Calculated properties

The point defect Li(Mn) in CsMnAs (P4/nmm, #129) (1 in 8) was studied in r2SCAN meta-GGA (remark: doubtful: the cell's symmetry or starting geometry may have kept it from a lower structure), where its mean density of states in a window of roughly ±0.4 eV centred on EF equals 0.403 states/eV per atom, its spin polarization around the Fermi energy equals 24.95 % and its net magnetic moment of the simulation cell (spin only) equals 3.927 Bohr magnetons. Within MGGAC, La3HfBi5 (P6_3/mcm, #193) is found to have a mean density of states in a window of roughly ±0.4 eV centred on EF of 0.326 states/eV per atom. Within HSE06 hybrid DFT, Ga substituting for Al (5-fold site) in Ca2Pt4Al3Si (P-4m2) (1 in 12) is found to have a mean density of states in a window of roughly ±0.4 eV centred on EF of 0.373 states/eV per atom. The point defect Zr(Ta) in TaIr4Al5 (P4/mmm, #123) (1 in 4) was studied in HSE12s, where its mean density of states in a window of roughly ±0.4 eV centred on EF equals 0.171 states/eV per atom. Within r2SCAN meta-GGA, the neutral point defect Pt(Ti) (13-fold site) in Ti6PtGe2 (P-62m, #189) (27-atom cell) is found to have a mean density of states in a window of roughly ±0.4 eV centred on EF of 0.904 states/eV per atom. The neutral point defect V(Be) (10-fold site) in Be17Ta2 (R-3m, #166) (38-atom cell) was studied in BEEF-vdW, where its mean density of states in a window of roughly ±0.4 eV centred on EF equals 0.194 states/eV per atom. Within optB88-vdW, Ba8Pt2Pd3 (C2/m, #12) is found to have a mean density of states in a window of roughly ±0.4 eV centred on EF of 0.513 states/eV per atom. NbWGeSi3 (P4mm, #99) was studied in AM05, where its mean density of states in a window of roughly ±0.4 eV centred on EF equals 0.256 states/eV per atom. Within r2SCAN meta-GGA, the point defect As(Ge) in CaYPd5Ge2 (P4/mmm, #123) (1 in 8) is found to have a mean density of states in a window of roughly ±0.4 eV centred on EF of 0.436 states/eV per atom. The point defect Cr(Mo) (next to 9 Mo, 2 Ta and 3 Ti) in Ti3TaMo8 (Immm, #71) (1 in 24) was studied in r²SCAN+rVV10, where its mean density of states in a window of roughly ±0.4 eV centred on EF equals 0.743 states/eV per atom. The point defect Sc(U) in UReB3 (P6_3/mmc, #194) (1 in 12) was studied in HSE06 hybrid DFT (remark: doubtful), where its mean density of states in a window of roughly ±0.4 eV centred on EF equals 0.294 states/eV per atom. The neutral point defect V(Ca) in Ca2Rh3P (R-3m, #166) (24-atom cell) was studied in DFT (PBEsol), where its mean density of states in a window of roughly ±0.4 eV centred on EF equals 0.557 states/eV per atom. Within r2SCAN meta-GGA, the point defect Sb(Si) in LaCu6Si2 (P4/mmm, #123) (12.5% Sb) is found to have a mean density of states in a window of roughly ±0.4 eV centred on EF of 0.354 states/eV per atom. The point defect Au(Ir) in ScIr2In (P4/mmm, #123) (1 in 16) was studied in DFT (PBEsol), where its mean density of states in a window of roughly ±0.4 eV centred on EF equals 0.287 states/eV per atom. Within HSE06 hybrid DFT, the point defect Fe(Co) in CoAuSn6 (R-3, #148) (1 in 4) (remark: doubtful) is found to have a mean density of states in a window of roughly ±0.4 eV centred on EF of 0.336 states/eV per atom. The point defect Hf(Nb) in cubic perovskite BaNbO3 (Pm-3m, #221) (1 in 8) was studied in DFT (PBEsol), where its mean density of states in a window of roughly ±0.4 eV centred on EF equals 0.263 states/eV per atom.